First-principles data

Compound, Space group, Theory, Energy of mixing from GdIr3Pt2 and GdCo3Pt2 in the P6/mmm structure [meV/atom], Poisson's ratio (Hill average), Longitudinal speed of sound in a polycrystal [km/s], Transverse speed of sound in a polycrystal [km/s], Elastic Debye temperature [K]
Gd2CoIr5Pt4, #71, PBEsol, -9.771, 0.316, 4.513, 2.342, 304.3